Compound	Case	Method	Remark	Result
amorphous Si3N4 with 4.3×10¹⁴ cm⁻² NH2 and 4.3×10¹⁴ cm⁻² NH	HfCl4 adsorbed on a full inhibitor layer of acetylacetone (enol) (bound by Hacac + NH2* → C5H7O2* + NH3; 3.4 per nm²), 1.16 nm² cell, gas at 10 Pa	transition-state theory on optB88-vdW//r2SCAN+rVV10	not checked against measurements; one patch of a glass that a learned potential made; the slab has a lower form; with estimated vibrations	log10 of the equilibrium fractional coverage by the intact molecule at 250 °C, ignoring reactions -0.9
amorphous SiO2 with 4.1 OH groups per square nanometer	reaction O-H* + SiMe2(NMe2)2 → O-SiMe2(NMe2)* + HNMe2 (first ligand exchange), 1.45 nm² cell	HSE06-D3(BJ)//r2SCAN+rVV10	not checked against measurements; one patch of a glass that a learned potential made; other bonds change too	E_rxn (separated products vs. separated reactants) -0.95 eV; reaction energy from separated reactants to adsorbed products, before desorption -1.74 eV; energy needed to release the adsorbed product into the gas phase 0.80 eV